Si(100)-(2×1), with one H on each dimer atom, etch step (*Ge)2(*GeH)SiH + HCl(g) → (*Ge)2SiHCl + *GeH2 (HCl breaking the Si-Ge dimer bond; Ge in place of three of the site's Si neighbours), 1.18 nm² cell; transition-state theory on ωB97M-V//r2SCAN+rVV10 with a CCSD(T) cluster correction (remark: r2SCAN+rVV10 missed its lab check on barriers); log10 of the rate in s⁻¹ at which a free site reacts over the barrier with the gas at 1 Torr, 25 °C -21.5; log10 of the rate in s⁻¹ at which a free site reacts over the barrier with the gas at 1 Torr, 250 °C -10.9; log10 of the rate in s⁻¹ at which a free site reacts over the barrier with the gas at 1 Torr, 600 °C -5.2; log10 k$_{ads}$→TS (s⁻¹) at 25 °C, adsorbed state as reactant -15.6
Ge(100)-(2×1) with each dimer carrying OH on one atom and H on the other, OH always on the same side of the row, reaction O-H* + GaMe3 → O-GaMe2* + CH4 (first ligand exchange), A = 1.28 nm² per surface cell; transition-state theory on ωB97M-V//r2SCAN+rVV10 (remark: r2SCAN+rVV10 missed its lab check on barriers); decadic logarithm of the rate per available site in 1/s, from the gas phase over the barrier, at 1 Torr and 200 °C -1.2; decadic logarithm of the rate per available site in 1/s, from the gas phase over the barrier, at 1 Torr and 300 °C -1.0; decadic logarithm of the rate per available site in 1/s, from the gas phase over the barrier, at 1 Torr and 400 °C -0.9; log10 k$_{ads}$→TS (k in s⁻¹) at 100 °C -2.2; log10 k$_{ads}$→TS (k in s⁻¹) at 200 °C 1.0; log10 k$_{ads}$→TS (k in s⁻¹) at 300 °C 3.1
hydroxylated β-Ga2O3(010), with 5.8 terminal OH and 5.8 bridging OH per nm², reaction O-H* + GaMe3 → O-GaMe2* + CH4 (first ligand exchange), 1.37 nm² cell; transition-state theory on ωB97M-V//r2SCAN+rVV10 (remark: r2SCAN+rVV10 missed its lab check on barriers); decadic logarithm of the rate per available site in 1/s, from the gas phase over the barrier, at 1 Torr and 100 °C 1.5; decadic logarithm of the rate per available site in 1/s, from the gas phase over the barrier, at 1 Torr and 200 °C 1.0; decadic logarithm of the rate per available site in 1/s, from the gas phase over the barrier, at 1 Torr and 300 °C 0.8; decadic logarithm of the rate per available site in 1/s, from the gas phase over the barrier, at 1 Torr and 400 °C 0.6; log10 k$_{ads}$→TS (k in s⁻¹) at 100 °C 1.6; log10 k$_{ads}$→TS (k in s⁻¹) at 200 °C 4.0
otherwise clean GaN(10-10), reaction NH3(g) + H* → NH2* + H2(g) (exchange with a surface group; the molecule's H atom bonds to the surface group's H atom, and the rest of the molecule stays on the surface) at a surface Ga atom, 1.32 nm² cell; transition-state theory on RPBE//r2SCAN+rVV10 (remark: not checked against measurements); decadic logarithm of the rate per available site in 1/s, from the gas phase over the barrier, at 1 Torr and 700 °C 0.3; decadic logarithm of the rate per available site in 1/s, from the gas phase over the barrier, at 1 Torr and 900 °C 0.9; decadic logarithm of the rate per available site in 1/s, from the gas phase over the barrier, at 1 Torr and 1100 °C 1.4; log10 k$_{ads}$→TS (k in s⁻¹) at 700 °C 6.1; log10 k$_{ads}$→TS (k in s⁻¹) at 900 °C 7.5; log10 k$_{ads}$→TS (k in s⁻¹) at 1100 °C 8.6
clean Si(001)-2×1, reaction SnH4(g) → SnH3* + H* (dissociative adsorption; SnH3 goes to the Ge atom and H to the Si atom) at the two atoms of one dimer (bare Si and bare Ge), 2.36 nm² cell; transition-state theory on RPBE//r2SCAN+rVV10 (remark: r2SCAN+rVV10 missed its lab check on barriers; a barrierless path may exist); decadic logarithm of the rate per available site in 1/s, from the gas phase over the barrier, at 1 Torr and 800 °C 2.5; decadic logarithm of the rate per available site in 1/s, from the gas phase over the barrier, at 1 Torr and 1000 °C 2.6; log10 k$_{ads}$→TS (k in s⁻¹) at 400 °C 11.4
H-covered 4H-SiC(000-1), reaction NH3(g) + H* → NH2* + H2(g) (exchange with a surface group; the two bonds swap partners) at a surface C atom, 0.98 nm² cell; transition-state theory on rev-vdW-DF2//r2SCAN+rVV10 (remark: not checked against measurements); decadic logarithm of the rate per available site in 1/s, from the gas phase over the barrier, at 1 Torr and 1100 °C -8.5; decadic logarithm of the rate per available site in 1/s, from the gas phase over the barrier, at 1 Torr and 1350 °C -5.9; decadic logarithm of the rate per available site in 1/s, from the gas phase over the barrier, at 1 Torr and 1600 °C -4.0
amorphous Al$_{2}$O$_{3}$ with 7.2×10¹⁴ F atoms/cm², ligand transfer F* + TiCl4 → Cl* + TiFCl3, which hands Cl to a top Al atom (originally bonded to 2 O and 2 F), surface area of 1.11 nm² per cell; transition-state theory on r2SCAN+rVV10 (remark: this method missed its lab check on barriers; a higher saddle may lie on the way; a lower path may exist; much of the barrier may be the way back from a partly reacted state; one patch of a glass that a learned potential made; the products lie above the transition state; the surface is metastable, as it has a lower form); log10 of the rate in s⁻¹ at which a free site reacts over the barrier with the gas at 1 Torr, 150 °C 2.2; log10 of the rate in s⁻¹ at which a free site reacts over the barrier with the gas at 1 Torr, 250 °C 1.8; log10 of the rate in s⁻¹ at which a free site reacts over the barrier with the gas at 1 Torr, 350 °C 1.6; log10 k$_{ads}$→TS (s⁻¹) at 150 °C, adsorbed state as reactant 4.1; log10 k$_{ads}$→TS (s⁻¹) at 250 °C, adsorbed state as reactant 5.9; log10 k$_{ads}$→TS (s⁻¹) at 350 °C, adsorbed state as reactant 7.1
silanol-terminated SiO$_{2}$(101) in the α-cristobalite structure, α$_{OH}$ = 4.9 OH/nm² (single silanols only), reaction O-HfCl3* + H2Se → O-HfCl2(SeH)* + HCl (co-reactant's ligand exchange; following O-H* + HfCl4 → O-HfCl3* + HCl; the grafted Hf is bonded to one O and one OH of the surface), A = 1.63 nm² per surface cell; transition-state theory on HSE06-D3(BJ)//r2SCAN+rVV10 (remark: r2SCAN+rVV10 missed its lab check on barriers; a lower path may exist; the products lie above the transition state); decadic logarithm of the rate per available site in 1/s, from the gas phase over the barrier, at 1 Torr and 100 °C -4.4; decadic logarithm of the rate per available site in 1/s, from the gas phase over the barrier, at 1 Torr and 200 °C -3.2; decadic logarithm of the rate per available site in 1/s, from the gas phase over the barrier, at 1 Torr and 300 °C -2.4; decadic logarithm of the rate per available site in 1/s, from the gas phase over the barrier, at 1 Torr and 400 °C -1.8; log10 k$_{ads}$→TS (k in s⁻¹) at 100 °C 0.4; log10 k$_{ads}$→TS (k in s⁻¹) at 200 °C 2.9
c(4×4)β reconstruction of clean GaAs(001), reaction Al(CH3)3(g) → Al(CH3)2* + CH3* (dissociative adsorption) at the two atoms of one dimer (bare As and bare As), for the centre dimer of a block in a cell of 1.28 nm²; transition-state theory on r2SCAN+rVV10 (remark: this method missed its lab check on barriers); decadic logarithm of the rate per available site in 1/s, from the gas phase over the barrier, at 1 Torr and 400 °C -6.2; decadic logarithm of the rate per available site in 1/s, from the gas phase over the barrier, at 1 Torr and 550 °C -5.0; decadic logarithm of the rate per available site in 1/s, from the gas phase over the barrier, at 1 Torr and 700 °C -4.1; log10 k$_{ads}$→TS (k in s⁻¹) at 400 °C 1.6; log10 k$_{ads}$→TS (k in s⁻¹) at 550 °C 3.5; log10 k$_{ads}$→TS (k in s⁻¹) at 700 °C 4.9
H/Al$_{0.25}$Ga$_{0.75}$N(0001), with the reaction site excluded from the H coverage, reaction NH3(g) + CH3* → NH2* + CH4(g) (exchange with a surface group; the molecule's H atom bonds to the surface group's C atom, and the rest of the molecule stays on the surface) at a surface Ga atom, H coverage of 3/4 monolayer, adjacent Ga-H group, surface supercell of 1.04 nm²; transition-state theory on r2SCAN+rVV10 (remark: not checked against measurements; one random arrangement of the alloy); decadic logarithm of the rate per available site in 1/s, from the gas phase over the barrier, at 1 Torr and 700 °C 4.6; decadic logarithm of the rate per available site in 1/s, from the gas phase over the barrier, at 1 Torr and 900 °C 4.2; decadic logarithm of the rate per available site in 1/s, from the gas phase over the barrier, at 1 Torr and 1100 °C 3.9; log10 k$_{ads}$→TS (k in s⁻¹) at 700 °C 5.7; log10 k$_{ads}$→TS (k in s⁻¹) at 900 °C 6.9; log10 k$_{ads}$→TS (k in s⁻¹) at 1100 °C 7.8
β-Si3N4(0001) with 6.0 NH2 and 6.0 NH per nm², reaction N-Hf(C5H5)(NMe2)2* + N2H4 → N-Hf(C5H5)(NMe2)(NHNH2)* + HNMe2 (co-reactant's ligand exchange; following N-H* + HfCp(NMe2)3 → N-Hf(C5H5)(NMe2)2* + HNMe2; the grafted Hf is bonded to one NH of the surface), 1.50 nm² cell; transition-state theory on r2SCAN+rVV10 (remark: this method missed its lab check on barriers); decadic logarithm of the rate per available site in 1/s, from the gas phase over the barrier, at 1 Torr and 100 °C -2.9; decadic logarithm of the rate per available site in 1/s, from the gas phase over the barrier, at 1 Torr and 200 °C -1.9; decadic logarithm of the rate per available site in 1/s, from the gas phase over the barrier, at 1 Torr and 300 °C -1.2; decadic logarithm of the rate per available site in 1/s, from the gas phase over the barrier, at 1 Torr and 400 °C -0.7; log10 k$_{ads}$→TS (k in s⁻¹) at 100 °C 1.5; log10 k$_{ads}$→TS (k in s⁻¹) at 200 °C 3.7
m-ZrO$_{2}$($\bar{1}$11), clean surface, etch step CF4(g) → CF3 (on 1 O) + F (on 1 Zr) (CF4 breaking its C-F bond), surface area of 1.33 nm² per cell; transition-state theory on r2SCAN+rVV10 (remark: not checked against measurements); log10 of the rate in s⁻¹ at which a free site reacts over the barrier with the gas at 1 Torr, 25 °C -26.7; log10 of the rate in s⁻¹ at which a free site reacts over the barrier with the gas at 1 Torr, 250 °C -14.3; log10 of the rate in s⁻¹ at which a free site reacts over the barrier with the gas at 1 Torr, 600 °C -7.4; log10 k$_{ads}$→TS (s⁻¹) at 25 °C, adsorbed state as reactant -22.3; log10 k$_{ads}$→TS (s⁻¹) at 250 °C, adsorbed state as reactant -7.5; log10 k$_{ads}$→TS (s⁻¹) at 600 °C, adsorbed state as reactant 0.3
amorphous HfO2 with 6.7 F per nm², ligand transfer F* + SiBr4 → Br* + SiFBr3, which hands Br to a top Hf atom (originally bonded to 5 F and 1 O), 1.19 nm² cell; transition-state theory on rev-vdW-DF2//r2SCAN+rVV10 (remark: r2SCAN+rVV10 missed its lab check on barriers; a higher saddle may lie on the way; one patch of a glass that a learned potential made; the barrier may be largely the molecule's release from another site; the surface is metastable, as it has a lower form); log10 of the rate in s⁻¹ at which a free site reacts over the barrier with the gas at 1 Torr, 150 °C -4.2; log10 of the rate in s⁻¹ at which a free site reacts over the barrier with the gas at 1 Torr, 250 °C -3.4; log10 of the rate in s⁻¹ at which a free site reacts over the barrier with the gas at 1 Torr, 350 °C -2.9; log10 k$_{ads}$→TS (s⁻¹) at 150 °C, adsorbed state as reactant 1.5; log10 k$_{ads}$→TS (s⁻¹) at 250 °C, adsorbed state as reactant 3.5; log10 k$_{ads}$→TS (s⁻¹) at 350 °C, adsorbed state as reactant 4.8
MgCl2(10-14), ligand transfer Cl* + HCOOH → HCOO* + HCl, which hands HCOO to a top Mg atom (originally bonded to 5 Cl), 1.56 nm² cell; transition-state theory on r2SCAN+rVV10 (remark: this method missed its lab check on barriers; a lower path may exist; the products lie above the transition state); log10 of the rate in s⁻¹ at which a free site reacts over the barrier with the gas at 1 Torr, 250 °C 4.5; log10 of the rate in s⁻¹ at which a free site reacts over the barrier with the gas at 1 Torr, 350 °C 3.9; log10 k$_{ads}$→TS (s⁻¹) at 150 °C, adsorbed state as reactant 4.9; log10 k$_{ads}$→TS (s⁻¹) at 250 °C, adsorbed state as reactant 6.4; log10 k$_{ads}$→TS (s⁻¹) at 350 °C, adsorbed state as reactant 7.4
LaF$_{3}$(0001) surface, ligand transfer F* + SiCl(CH3)3 → Cl* + SiF(CH3)3, which hands Cl to a top La atom (originally bonded to 9 F), surface area of 1.33 nm² per cell; transition-state theory on ωB97M-V//r2SCAN+rVV10 (remark: r2SCAN+rVV10 missed its lab check on barriers); log10 of the rate in s⁻¹ at which a free site reacts over the barrier with the gas at 1 Torr, 150 °C -2.3; log10 of the rate in s⁻¹ at which a free site reacts over the barrier with the gas at 1 Torr, 250 °C -1.9; log10 of the rate in s⁻¹ at which a free site reacts over the barrier with the gas at 1 Torr, 350 °C -1.7; log10 k$_{ads}$→TS (s⁻¹) at 150 °C, adsorbed state as reactant 2.6; log10 k$_{ads}$→TS (s⁻¹) at 250 °C, adsorbed state as reactant 4.2; log10 k$_{ads}$→TS (s⁻¹) at 350 °C, adsorbed state as reactant 5.3